DFT results

Compound  Symmetry  System  Functional  Excess relaxation volume of the pair over the two separated defects combined [Å^3]  Largest displacement among the host lattice atoms [Å]  QTAIM atomic charge q(H) [e]  Shortest H-Mo interatomic distance [Å]  QTAIM atomic charge q(P) [e]  Shortest P-Mo interatomic distance [Å]
Mo  Im-3m  H-P pair (interstitial H and P on Mo's site), 108-site supercell, 4.21 Å apart, sharing 1 host neighbour, H beside 4 Mo  r²SCAN  -0.2  0.11  -0.52  1.82  -1.02  2.64